Simulation summary

Ge-N bond breaking at the oxidized surface of germanium nitride (modeled by the cluster GeF3-NH2) by an aqueous F⁻ etchant (microsolvated by 3 extra waters, 1 mol/L etchant, associative route) was studied in DLPNO-CCSD(T)/CBS//B3LYP-D4 plus ωB97M-V/SMD solvation (remark: this method missed its lab check), where its free energy ΔG at 25 °C of transition state 4 (formation of the Ge-F bond) relative to the free reactants equals -14.5 kJ mol⁻¹, its G_rel of the 4th intermediate (adduct, 25 °C, separated reactants as reference) equals -84.0 kJ mol⁻¹, its Gibbs free energy at 25 °C of the fifth transition structure (breaking Ge–N bond) referenced to the infinitely separated reactants equals -18.4 kJ mol⁻¹ and its G(product complex) − G(separated reactants) at 25 °C equals -63.7 kJ mol⁻¹. the water-induced splitting of the Si–N linkage of Si(NH2)2(OH)-NHSiH3 (a molecular model of silicon nitride) in aqueous media (in neat water with 4 additional explicit waters, associative route) was studied in r²SCAN-D4/SMD//B3LYP-D4 (remark: this method missed its lab check; in ωB97M-V/SMD it lies below a neighboring minimum, so is no barrier from that side), where its Gibbs free energy of the fourth transition state (H transfer) relative to the separated reactants at 25 °C equals 9.0 kJ mol⁻¹. the aqueous cleavage of the Si-N bond of SiF3-NHSiF3 (a cluster model of silicon nitride) by water (helped by H3PO4) (3 further explicit waters, etchant at 1 mol/L, associative path) was studied in ωB97M-V/C-PCM//B3LYP-D4 (remark: this method missed its lab check; in ωB97M-V/SMD it lies below a neighboring minimum, so is no barrier from that side), where its Gibbs free energy of the fourth transition state (H transfer) relative to the separated reactants at 25 °C equals -10.9 kJ mol⁻¹. aq. H2O2 oxidation of In(OH)2(H2O)-AsH2 (In-As bond, InAs cluster model) (additional explicit waters: none, etchant: 1 mol/L, oxidation mechanism: stepwise) was studied in DLPNO-CCSD(T)/CBS//B3LYP-D4 plus ωB97M-V/SMD solvation (remark: this method missed its lab check; includes the metal's uptake of water; the metal may hold too few waters), where its ΔG(isolated reactants → In–As cleavage TS4) at 25 °C equals -237.8 kJ mol⁻¹ and its G(product complex) − G(separated reactants) at 25 °C equals -264.6 kJ mol⁻¹. Within ωB97M-V/C-PCM//B3LYP-D4, the breaking of the Si-N bond in a cluster model of SiCN, SiF3-N(CH3)SiH3, on reaction with H3PO4 in the aqueous phase (microsolvated by 3 extra waters, 1 mol/L etchant, associative route) (remark: this method missed its lab check; no saddle was found, so a constrained structure stands in for it) is found to have a free-energy change at 25 °C on going from the separated reactants to the fourth transition state (in which Si–N breaks and H is transferred) of 18.3 kJ mol⁻¹. Within r²SCAN-D4/SMD//B3LYP-D4, the breaking of the Si-O bond in a cluster model of SiO2, Si(OSiH3)3-OH, on reaction with NH3 in the aqueous phase (microsolvated by 3 extra waters, 1 mol/L etchant, associative route) (remark: this method missed its lab check) is found to have a ΔG(isolated reactants → Si–O cleavage TS4) at 25 °C of 100.1 kJ mol⁻¹ and a G(product complex) − G(separated reactants) at 25 °C of 71.3 kJ mol⁻¹. Within ωB97M-V/C-PCM//B3LYP-D4, the aqueous cleavage of the Si-N bond of Si(OSiH3)(NH2)2-NHSiH3 (a cluster model of silicon oxynitride) by H2F3⁻ (3 further explicit waters, etchant at 1 mol/L, associative path) (remark: this method missed its lab check; in ωB97M-V/SMD it lies below a neighboring minimum, so is no barrier from that side) is found to have a Gibbs free energy of the fourth transition state (H transfer) relative to the separated reactants at 25 °C of -30.4 kJ mol⁻¹. the aqueous cleavage of the Si-O bond of SiF2-O in the ring SiF2O(SiH2O) (a cluster model of strained SiO2) by H3PO4 (3 further explicit waters, etchant at 1 mol/L, associative path) was studied in ωB97M-V/C-PCM//B3LYP-D4 (remark: this method missed its lab check; in ωB97M-V/SMD it lies below a neighboring minimum, so is no barrier from that side), where its Gibbs free energy of the fourth transition state (H transfer) relative to the separated reactants at 25 °C equals -17.8 kJ mol⁻¹. H2PO4⁻-induced Si–O scission of Si(NH2)3-OSiH3 (SiON cluster model) in water (microsolvated by 3 extra waters, 1 mol/L etchant, associative route) was studied in ωB97M-V/C-PCM//B3LYP-D4 (remark: this method missed its lab check), where its free energy ΔG at 25 °C of transition state 4 (formation of the Si-O bond) relative to the free reactants equals 68.8 kJ mol⁻¹, its G_rel of the 4th intermediate (adduct, 25 °C, separated reactants as reference) equals -49.8 kJ mol⁻¹, its relative Gibbs energy of TS5 (H transfer, 25 °C, separated reactants = 0) equals 1.4 kJ mol⁻¹, its Gibbs free energy at 25 °C of adduct intermediate Int5 referenced to the infinitely separated reactants equals -20.3 kJ mol⁻¹, its Gibbs energy of the sixth transition state relative to the separated reactants (Si-O breaks and H transfer, 25 °C) equals 45.0 kJ/mol and its G(product complex) − G(separated reactants) at 25 °C equals -23.2 kJ mol⁻¹. Within ωB97M-V/SMD//B3LYP-D4, the acetic-acid-assisted wet-etch step in which water cleaves the Si-O bond of SiF3-OSi(OH)3, a cluster representing SiO2 (microsolvated by 3 extra waters, 1 mol/L etchant, associative route) (remark: this method missed its lab check) is found to have a ΔG(isolated reactants → Si–O cleavage TS4) at 25 °C of 33.8 kJ mol⁻¹ and a G(product complex) − G(separated reactants) at 25 °C of 22.1 kJ mol⁻¹. silicon nitride Si-N scission by OH⁻ with N(CH3)4⁺ (aqueous, cluster model Si(NH2)(OH)2-N(SiH3)2) (3 additional explicit water molecules, 1 M preassociated etchant, associative pathway) was studied in r²SCAN-D4/SMD//B3LYP-D4 (remark: this method missed its lab check), where its free-energy change at 25 °C on going from the separated reactants to the fourth transition state (in which Si–N breaks and H is transferred) equals 33.0 kJ mol⁻¹ and its G(product complex) − G(separated reactants) at 25 °C equals -40.1 kJ mol⁻¹. Within PBE0-D3(BJ)/SMD//B3LYP-D4, Ge-N bond breaking at the oxidized surface of germanium nitride (modeled by the cluster GeF3-NHGe(OH)3) by an aqueous F⁻ etchant (microsolvated by 3 extra waters, 1 mol/L etchant, associative route) (remark: this method missed its lab check) is found to have a ΔG(isolated reactants → Ge–N cleavage TS4) at 25 °C of -40.4 kJ mol⁻¹ and a G(product complex) − G(separated reactants) at 25 °C of -73.8 kJ mol⁻¹. Within ωB97M-V/SMD//B3LYP-D4, H3PO4-mediated Si–O bond scission in aqueous SiF3-OSn(OH)3 (a molecular model of tin silicate) (microsolvated by 3 extra waters, 1 mol/L etchant, associative route) (remark: this method missed its lab check; in ωB97M-V/SMD it lies below a neighboring minimum, so is no barrier from that side; includes the metal's uptake of water; the metal may hold too few waters; forms with a further bridge, which can be much lower, were left out) is found to have a Gibbs free energy of the fourth transition state (H transfer) relative to the separated reactants at 25 °C of -43.1 kJ mol⁻¹. the aqueous cleavage of the Si-N bond of Si(NHSiH3)(NH2)2-NH2 (a cluster model of silicon nitride) by HF with H3PO4 (3 further explicit waters, etchant at 1 mol/L, its parts already together, associative path) was studied in r²SCAN-D4/SMD//B3LYP-D4 (remark: this method missed its lab check), where its free-energy change at 25 °C on going from the separated reactants to the fourth transition state (in which Si–O breaks and H is transferred) equals -34.6 kJ mol⁻¹, its G_rel of the 4th intermediate (adduct, 25 °C, separated reactants as reference) equals -98.1 kJ mol⁻¹, its Gibbs free energy at 25 °C of the fifth transition structure (breaking Si–N bond) referenced to the infinitely separated reactants equals -57.1 kJ mol⁻¹ and its G(product complex) − G(separated reactants) at 25 °C equals -141.3 kJ mol⁻¹. Within r²SCAN-D4/SMD//B3LYP-D4, the aqueous cleavage of the Si-O bond of SiF3-OAl(OH)2(H2O) (a cluster model of a silicate of Al) by F⁻ (3 further explicit waters, etchant at 1 mol/L, associative path) (remark: this method missed its lab check; in ωB97M-V/SMD it lies below a neighboring minimum, so is no barrier from that side; includes the metal's uptake of water; the metal may hold too few waters; forms with a further bridge, which can be much lower, were left out) is found to have a Gibbs free energy of the fourth transition state (H transfer) relative to the separated reactants at 25 °C of -37.4 kJ mol⁻¹. Within r²SCAN-D4/SMD//B3LYP-D4, the aqueous cleavage of the Si-Si bond of SiF3-Si(SiH3)2GeH3 (a cluster model of SiGe) by F⁻ (3 further explicit waters, etchant at 1 mol/L, associative path) (remark: this method missed its lab check; in ωB97M-V/SMD it lies below a neighboring minimum, so is no barrier from that side) is found to have a Gibbs energy ΔG of the 2-fold H-transfer transition state TS4 referenced to the separate reactants at 25 °C of -10.9 kJ mol⁻¹.